{"formula": "an extra B atom in amorphous WSi2", "case": "in one cell, at the highest saddle of the easiest endless path, with nearby atoms Si 1.96, Si 2.03, W 2.16, W 2.28, W 2.50 Å away, without zero-point energy", "xc": "r2SCAN", "remark": "not checked against measurements; for H in metallic glasses such barriers are mostly above the measured ones; a learned potential made the glass", "Q_perm per atom, from α-rhombohedral B [eV]": 1.76}
{"formula": "reaction Sc(MeCp)3(g) + 1/2 Si2H6(g) → ScSi(s) + 3 cyclo[C(CH2)CHCHCHCH](g) + 3 H2(g)", "xc": "ωB97M-V with measured sublimation enthalpies and rev-vdW-DF2's formation energy of the solid", "remark": "this method missed its lab check", "ΔHr at 298 K [eV]": 5.26}